Relaxed structures from a DFT study of interstitial O at the perfect basal screw dislocation in AlN (P63mc)

They can include metastable forms and reference structures, such as a clean host or a free molecule. Learned potentials proposed many of the starting structures, and made any amorphous part.

The defect in the perfect supercell (Al288N288O, charge -1, net moment 1 μB), relaxed in r2SCAN:
577
Lattice="16.144 -14.9349 0 16.144 14.9349 0 0 0 12.4276" pbc="T T T"
N 17.913 -13.049 0.01
Al 14.341 -12.461 0.006
N 14.34 -10.56 0.005
N 19.714 -10.534 0.003
Al 12.549 -9.975 0.002
Al 17.926 -9.966 0.007
N 12.548 -8.075 0
N 17.925 -8.065 0.004
N 23.324 -8.075 0
Al 14.341 -7.484 0.001
Al 19.727 -7.494 0.005
N 14.342 -5.584 -0.001
N 19.726 -5.588 0.002
N 25.114 -5.586 -0.001
Al 17.933 -5 0.001
Al 23.318 -5.004 0
N 17.934 -3.098 -0.001
N 23.317 -3.101 0
N 28.696 -3.095 0.002
Al 3.547 -2.54 0.003
Al 19.728 -2.514 0
Al 25.11 -2.512 0.001
N 3.426 -0.703 0.021
N 19.729 -0.613 -0.001
N 25.108 -0.612 0.001
N 30.48 -0.605 0.005
Al 1.737 -0.027 0.005
Al 23.315 -0.025 0
Al 28.691 -0.019 0.003
N 23.315 1.875 0
N 28.69 1.881 0.003
Al 3.571 2.495 0.028
Al 19.73 2.464 -0.001
Al 25.108 2.465 0.001
N 19.73 4.362 -0.001
N 25.108 4.364 0
Al 23.315 4.952 -0.001
N 17.933 6.851 -0.001
Al 14.353 7.45 -0.001
N 14.351 9.348 0.001
Al 12.559 9.941 0
Al 17.924 9.917 0
N 17.897 11.795 0.004
Al 14.347 12.429 0.003
O 5.484 0.527 0.185
N 6.274 -5.6 1.549
Al 9.857 -4.994 1.546
N 9.858 -3.095 1.543
Al 6.267 -2.584 1.536
Al 11.649 -2.502 1.546
N 11.659 -0.603 1.546
Al 4.427 0.036 1.515
Al 9.858 -0.005 1.537
Al 15.246 -0.02 1.55
N 9.894 1.896 1.55
Al 6.242 2.443 1.493
N 6.273 4.375 1.546
N 15.23 -13.046 1.562
Al 17.03 -12.459 1.567
N 11.653 -10.566 1.556
N 17.029 -10.554 1.564
Al 15.237 -9.972 1.559
Al 20.618 -9.991 1.568
N 9.861 -8.083 1.552
N 15.236 -8.071 1.556
N 20.623 -8.075 1.56
Al 11.651 -7.485 1.553
Al 17.03 -7.479 1.556
Al 22.419 -7.495 1.551
N 11.653 -5.585 1.551
N 17.032 -5.58 1.554
N 22.419 -5.589 1.553
Al 15.239 -4.994 1.552
Al 20.625 -5.004 1.555
Al 26.01 -4.999 1.553
N 4.467 -3.134 1.553
N 15.242 -3.095 1.55
N 20.625 -3.101 1.554
N 26.007 -3.098 1.555
Al 17.036 -2.511 1.552
Al 22.419 -2.514 1.553
Al 27.801 -2.508 1.556
N 0.856 -0.605 1.576
N 17.039 -0.611 1.552
N 22.419 -0.613 1.554
N 27.796 -0.608 1.558
Al 20.626 -0.025 1.553
Al 26.004 -0.022 1.555
Al 31.37 -0.013 1.565
N 15.251 1.88 1.551
N 20.626 1.874 1.552
N 26.003 1.878 1.555
Al 11.676 2.478 1.553
Al 17.042 2.467 1.552
Al 22.419 2.464 1.553
Al 27.797 2.469 1.557
N 11.674 4.379 1.553
N 17.042 4.365 1.553
N 22.419 4.362 1.553
Al 9.881 4.98 1.556
Al 15.249 4.958 1.552
Al 20.626 4.953 1.553
Al 26.004 4.955 1.554
N 20.624 6.849 1.553
N 9.874 6.877 1.558
N 15.246 6.856 1.553
Al 17.04 7.442 1.556
Al 22.418 7.44 1.551
Al 11.665 7.456 1.554
N 17.035 9.335 1.561
N 11.663 9.355 1.554
Al 15.247 9.939 1.556
Al 20.617 9.917 1.552
N 15.235 11.836 1.559
Al 17.032 12.429 1.556
N 6.341 -0.734 1.658
N 4.382 2.012 1.654
N 17.899 -13.04 3.137
Al 14.34 -12.461 3.116
N 14.339 -10.56 3.114
N 19.703 -10.51 3.146
Al 12.548 -9.974 3.11
Al 17.916 -9.954 3.122
N 12.547 -8.074 3.107
N 17.921 -8.057 3.112
N 23.319 -8.072 3.107
Al 8.965 -7.491 3.104
Al 14.341 -7.483 3.109
Al 19.726 -7.491 3.111
N 8.968 -5.595 3.102
N 14.342 -5.583 3.106
N 19.726 -5.586 3.109
N 25.112 -5.582 3.108
Al 7.172 -5.012 3.106
Al 12.548 -4.994 3.103
Al 17.932 -5 3.108
Al 23.316 -5 3.105
N 7.176 -3.122 3.109
N 12.551 -3.094 3.1
N 17.934 -3.098 3.106
N 23.316 -3.099 3.107
N 28.696 -3.095 3.111
Al 3.587 -2.492 3.097
Al 8.96 -2.502 3.097
Al 14.344 -2.506 3.103
Al 19.728 -2.514 3.106
Al 25.11 -2.511 3.108
N 3.576 -0.594 3.111
N 8.983 -0.601 3.106
N 14.35 -0.607 3.103
N 19.729 -0.613 3.106
N 25.108 -0.611 3.109
N 30.479 -0.605 3.12
Al 1.783 -0.008 3.114
Al 7.192 -0.002 3.131
Al 12.555 -0.016 3.099
Al 17.936 -0.023 3.105
Al 23.315 -0.025 3.107
Al 28.691 -0.018 3.114
N 7.162 1.887 3.081
N 12.567 1.884 3.105
N 17.938 1.876 3.105
N 23.315 1.875 3.107
N 28.689 1.882 3.112
Al 8.961 2.477 3.084
Al 14.355 2.471 3.105
Al 19.731 2.464 3.106
Al 25.108 2.466 3.108
N 8.97 4.38 3.099
N 14.356 4.371 3.107
N 19.731 4.363 3.106
N 25.108 4.365 3.107
Al 7.167 4.956 3.094
Al 12.564 4.965 3.106
Al 17.938 4.955 3.107
Al 23.315 4.954 3.106
N 12.561 6.864 3.107
N 17.936 6.851 3.108
N 23.315 6.852 3.106
Al 19.729 7.442 3.109
Al 8.967 7.452 3.107
Al 14.353 7.452 3.107
N 14.35 9.35 3.11
N 19.726 9.335 3.111
Al 12.558 9.941 3.109
Al 17.937 9.941 3.107
N 17.934 11.839 3.109
Al 14.347 12.431 3.112
Al 3.535 2.528 3.174
Al 6.274 -2.501 4.65
N 9.864 1.891 4.646
Al 6.265 2.478 4.643
N 15.227 -13.05 4.673
Al 17.018 -12.457 4.683
N 11.652 -10.565 4.663
N 17.023 -10.554 4.675
Al 15.234 -9.97 4.669
Al 20.623 -9.956 4.679
N 9.86 -8.08 4.659
N 15.236 -8.069 4.664
N 20.627 -8.058 4.671
Al 11.652 -7.485 4.66
Al 17.031 -7.48 4.667
Al 22.422 -7.484 4.659
N 6.272 -5.596 4.658
N 11.654 -5.586 4.658
N 17.033 -5.58 4.663
N 22.421 -5.583 4.66
Al 9.859 -4.995 4.655
Al 15.239 -4.995 4.66
Al 20.624 -5.001 4.661
Al 26.009 -4.996 4.66
N 4.48 -3.092 4.658
N 9.863 -3.096 4.651
N 15.242 -3.095 4.657
N 20.625 -3.099 4.66
N 26.008 -3.096 4.662
Al 11.654 -2.504 4.654
Al 17.037 -2.51 4.659
Al 22.419 -2.513 4.66
Al 27.802 -2.507 4.664
N 0.891 -0.602 4.675
N 6.276 -0.601 4.663
N 11.665 -0.604 4.655
N 17.04 -0.61 4.658
N 22.419 -0.613 4.66
N 27.797 -0.608 4.667
Al 4.477 -0.006 4.662
Al 9.872 -0.01 4.653
Al 15.247 -0.019 4.656
Al 20.625 -0.025 4.659
Al 26.005 -0.021 4.663
Al 31.387 -0.016 4.67
N 4.471 1.897 4.688
N 15.251 1.88 4.657
N 20.626 1.874 4.659
N 26.003 1.878 4.662
Al 11.658 2.475 4.652
Al 17.043 2.467 4.659
Al 22.419 2.464 4.66
Al 27.796 2.47 4.665
N 6.272 4.381 4.655
N 11.662 4.376 4.656
N 17.043 4.366 4.66
N 22.419 4.363 4.659
Al 9.864 4.962 4.654
Al 15.251 4.961 4.659
Al 20.626 4.954 4.66
Al 26.003 4.957 4.661
N 9.868 6.864 4.659
N 15.25 6.86 4.66
N 20.625 6.85 4.661
Al 22.417 7.443 4.659
Al 11.661 7.452 4.659
Al 17.043 7.451 4.66
N 17.041 9.349 4.663
N 11.66 9.352 4.661
Al 15.25 9.943 4.662
Al 20.625 9.943 4.658
N 15.246 11.841 4.664
Al 17.044 12.435 4.665
N 17.928 -13.044 6.229
Al 14.339 -12.463 6.225
N 14.338 -10.561 6.222
N 19.724 -10.554 6.228
Al 12.547 -9.974 6.217
Al 17.931 -9.971 6.224
N 12.548 -8.075 6.214
N 17.931 -8.068 6.219
N 23.32 -8.07 6.212
Al 8.963 -7.488 6.211
Al 14.341 -7.483 6.217
Al 19.727 -7.48 6.221
N 8.964 -5.59 6.208
N 14.343 -5.584 6.214
N 19.725 -5.58 6.217
N 25.112 -5.584 6.213
Al 7.169 -4.997 6.208
Al 12.55 -4.995 6.211
Al 17.932 -4.996 6.216
Al 23.317 -4.998 6.213
N 7.174 -3.1 6.201
N 12.555 -3.096 6.207
N 17.933 -3.096 6.213
N 23.317 -3.098 6.214
N 28.701 -3.095 6.216
Al 3.591 -2.495 6.22
Al 8.965 -2.504 6.205
Al 14.347 -2.507 6.21
Al 19.728 -2.512 6.214
Al 25.11 -2.51 6.214
N 3.589 -0.598 6.23
N 8.974 -0.602 6.201
N 14.354 -0.607 6.209
N 19.729 -0.612 6.213
N 25.107 -0.61 6.215
N 30.491 -0.605 6.224
Al 1.796 -0.012 6.228
Al 7.175 -0.009 6.202
Al 12.562 -0.014 6.205
Al 17.936 -0.023 6.212
Al 23.314 -0.024 6.214
Al 28.698 -0.019 6.219
N 7.174 1.893 6.198
N 12.56 1.886 6.204
N 17.939 1.876 6.211
N 23.314 1.875 6.213
N 28.69 1.881 6.219
Al 3.584 2.476 6.238
Al 8.967 2.477 6.202
Al 14.352 2.472 6.208
Al 19.731 2.464 6.212
Al 25.107 2.466 6.215
N 8.97 4.378 6.208
N 14.354 4.372 6.21
N 19.731 4.362 6.212
N 25.108 4.364 6.214
Al 7.173 4.962 6.208
Al 12.559 4.963 6.209
Al 17.939 4.959 6.212
Al 23.315 4.954 6.212
N 23.316 6.85 6.21
N 12.56 6.863 6.211
N 17.939 6.857 6.213
Al 8.969 7.45 6.211
Al 14.353 7.452 6.213
Al 19.732 7.451 6.213
N 19.731 9.349 6.214
N 14.352 9.352 6.215
Al 12.559 9.941 6.214
Al 17.94 9.945 6.216
N 17.938 11.842 6.219
Al 14.353 12.431 6.219
N 6.286 -0.608 7.734
Al 9.879 -0.011 7.75
N 15.239 -13.05 7.776
Al 17.036 -12.463 7.783
N 11.651 -10.566 7.77
N 17.03 -10.559 7.776
Al 15.24 -9.973 7.773
Al 20.626 -9.97 7.776
N 9.861 -8.082 7.763
N 15.239 -8.072 7.769
N 20.626 -8.067 7.771
Al 11.652 -7.486 7.767
Al 17.034 -7.484 7.772
Al 22.421 -7.484 7.766
N 6.272 -5.601 7.756
N 11.655 -5.587 7.764
N 17.034 -5.583 7.769
N 22.419 -5.583 7.766
Al 9.861 -4.997 7.762
Al 15.24 -4.996 7.767
Al 20.625 -4.998 7.769
Al 26.01 -4.995 7.766
N 4.484 -3.092 7.775
N 9.869 -3.099 7.754
N 15.243 -3.096 7.764
N 20.625 -3.098 7.768
N 26.008 -3.096 7.767
Al 6.282 -2.506 7.759
Al 11.657 -2.505 7.76
Al 17.037 -2.509 7.767
Al 22.419 -2.512 7.768
Al 27.802 -2.507 7.768
N 0.903 -0.6 7.785
N 11.671 -0.605 7.755
N 17.041 -0.61 7.765
N 22.419 -0.612 7.767
N 27.796 -0.608 7.769
Al 4.49 -0.016 7.804
Al 15.248 -0.019 7.763
Al 20.625 -0.025 7.767
Al 26.004 -0.022 7.768
Al 31.396 -0.017 7.778
N 4.486 1.889 7.78
N 9.873 1.891 7.752
N 15.252 1.88 7.76
N 20.626 1.874 7.766
N 26.002 1.878 7.768
Al 6.279 2.475 7.762
Al 11.664 2.476 7.758
Al 17.043 2.468 7.763
Al 22.419 2.464 7.767
Al 27.795 2.469 7.771
N 6.279 4.38 7.763
N 11.665 4.376 7.762
N 17.043 4.366 7.764
N 22.419 4.362 7.766
Al 9.868 4.964 7.761
Al 15.252 4.961 7.763
Al 20.626 4.953 7.765
Al 26.003 4.956 7.767
N 20.625 6.85 7.765
N 9.87 6.865 7.763
N 15.251 6.86 7.765
Al 22.417 7.441 7.762
Al 11.662 7.452 7.764
Al 17.044 7.452 7.766
N 11.66 9.352 7.766
N 17.043 9.35 7.768
Al 15.252 9.943 7.769
Al 20.627 9.945 7.77
N 15.25 11.842 7.771
Al 17.049 12.437 7.777
N 17.931 -13.046 9.333
Al 14.342 -12.462 9.326
N 14.34 -10.561 9.325
N 19.723 -10.551 9.322
Al 12.548 -9.975 9.323
Al 17.932 -9.973 9.328
N 12.548 -8.075 9.32
N 17.93 -8.069 9.325
N 23.323 -8.064 9.316
Al 8.966 -7.494 9.318
Al 14.342 -7.484 9.322
Al 19.728 -7.487 9.326
N 8.973 -5.601 9.315
N 14.343 -5.584 9.32
N 19.726 -5.584 9.322
N 25.113 -5.58 9.318
Al 7.177 -5.018 9.306
Al 12.549 -4.995 9.318
Al 17.933 -4.998 9.322
Al 23.317 -5 9.321
N 7.191 -3.14 9.285
N 12.553 -3.096 9.315
N 17.934 -3.098 9.32
N 23.316 -3.099 9.321
N 28.697 -3.095 9.32
Al 3.6 -2.479 9.345
Al 8.967 -2.506 9.308
Al 14.345 -2.507 9.318
Al 19.728 -2.513 9.322
Al 25.11 -2.512 9.321
N 9.001 -0.605 9.293
N 14.353 -0.608 9.316
N 19.729 -0.613 9.32
N 25.108 -0.611 9.322
N 30.48 -0.606 9.321
Al 7.199 -0.025 9.274
Al 12.559 -0.016 9.313
Al 17.936 -0.023 9.319
Al 23.315 -0.025 9.321
Al 28.692 -0.018 9.322
N 7.188 1.887 9.303
N 12.571 1.884 9.306
N 17.938 1.876 9.318
N 23.314 1.875 9.32
N 28.691 1.882 9.323
Al 3.586 2.473 9.333
Al 8.977 2.477 9.314
Al 14.358 2.472 9.313
Al 19.73 2.464 9.319
Al 25.107 2.466 9.322
N 8.977 4.382 9.316
N 14.358 4.371 9.315
N 19.731 4.361 9.318
N 25.108 4.364 9.32
Al 7.18 4.969 9.315
Al 12.565 4.965 9.313
Al 17.938 4.955 9.318
Al 23.315 4.953 9.319
N 23.316 6.849 9.315
N 12.562 6.865 9.316
N 17.937 6.851 9.318
Al 19.73 7.444 9.318
Al 8.971 7.456 9.315
Al 14.354 7.452 9.318
N 19.73 9.338 9.318
N 14.35 9.35 9.319
Al 12.558 9.941 9.319
Al 17.942 9.944 9.324
N 17.943 11.842 9.329
Al 14.348 12.43 9.323
N 3.615 -0.586 9.377
Al 1.818 -0.017 9.351
N 6.371 -0.703 10.746
Al 6.296 -2.54 10.839
N 15.232 -13.048 10.879
Al 17.033 -12.461 10.884
N 11.653 -10.567 10.876
N 17.029 -10.557 10.88
Al 15.239 -9.973 10.878
Al 20.625 -9.976 10.878
N 9.861 -8.084 10.872
N 15.238 -8.072 10.876
N 20.625 -8.068 10.877
Al 11.652 -7.486 10.873
Al 17.033 -7.484 10.877
Al 22.423 -7.494 10.876
N 6.276 -5.607 10.863
N 11.654 -5.587 10.871
N 17.033 -5.583 10.875
N 22.42 -5.588 10.874
Al 9.859 -4.996 10.869
Al 15.24 -4.996 10.874
Al 20.626 -5.004 10.877
Al 26.01 -4.998 10.874
N 4.486 -3.12 10.883
N 9.861 -3.097 10.867
N 15.242 -3.096 10.872
N 20.625 -3.101 10.875
N 26.007 -3.098 10.875
Al 11.652 -2.503 10.869
Al 17.036 -2.511 10.873
Al 22.419 -2.514 10.875
Al 27.801 -2.508 10.875
N 0.857 -0.609 10.87
N 11.666 -0.605 10.866
N 17.04 -0.61 10.873
N 22.419 -0.613 10.874
N 27.796 -0.608 10.876
Al 9.868 -0.008 10.861
Al 15.246 -0.02 10.871
Al 20.625 -0.025 10.874
Al 26.004 -0.022 10.875
Al 31.373 -0.014 10.874
N 4.481 1.94 10.879
N 9.904 1.895 10.851
N 15.251 1.88 10.869
N 20.626 1.874 10.873
N 26.003 1.877 10.875
Al 6.303 2.496 10.873
Al 11.682 2.478 10.859
Al 17.042 2.467 10.871
Al 22.419 2.464 10.874
Al 27.797 2.469 10.877
N 6.282 4.401 10.862
N 11.676 4.38 10.866
N 17.043 4.365 10.871
N 22.419 4.362 10.873
Al 9.883 4.982 10.861
Al 15.25 4.959 10.871
Al 20.626 4.951 10.872
Al 26.004 4.954 10.874
N 20.625 6.846 10.871
N 9.875 6.878 10.865
N 15.246 6.857 10.872
Al 17.04 7.443 10.87
Al 22.418 7.437 10.869
Al 11.667 7.457 10.871
N 17.035 9.336 10.867
N 11.663 9.355 10.873
Al 15.247 9.939 10.874
Al 20.626 9.929 10.873
N 15.236 11.835 10.875
Al 17.034 12.428 10.88
Al 4.575 -0.018 11.038
Al 8.966 -7.494 12.425
N 8.97 -5.6 12.422
Al 7.174 -5.018 12.416
Al 12.548 -4.994 12.425
N 7.177 -3.135 12.41
N 12.551 -3.095 12.423
Al 8.952 -2.494 12.417
Al 14.343 -2.506 12.425
N 8.971 -0.595 12.413
N 14.35 -0.607 12.424
Al 7.163 0.036 12.357
Al 12.555 -0.014 12.421
Al 17.936 -0.024 12.426
N 12.567 1.887 12.421
N 17.938 1.876 12.425
N 7.309 2.011 12.387
Al 9.046 2.529 12.411
Al 14.357 2.471 12.424
N 9.013 4.425 12.422
N 14.357 4.371 12.425
Al 7.188 4.945 12.426
Al 12.563 4.965 12.424
Al 17.937 4.954 12.426
N 23.316 6.849 12.425
N 12.56 6.865 12.426
Al 8.971 7.445 12.426
Al 19.728 7.437 12.425
N 19.723 9.329 12.424
